formula & case & functional & remark & initial-state contribution to the mean oxygen 1s binding-energy shift from the same atoms in the absence of the defect [eV] \\
\hline
a-InGaZnO4 at a low density of 5.53 g/cm³ & 9 non-hydroxyl O atoms (those within 4 Å of the defect) at interstitial H (charge -1; as a hydroxyl; nearest metals Zn at 2.5 Å, Ga at 2.6 Å, In at 2.7 Å, Zn at 2.8 Å and Ga at 3.0 Å) & DFT (r2SCAN) & not checked against measurements; a learned potential made the glass; the structure isn't a minimum in HSE06; metals trap two of the electrons, and in HSE06 such forms are almost never as stable as charge +1; includes a lasting rearrangement of the glass; without the cell's charged background, about 0.2 eV higher per unit of positive charge & 0.09 \\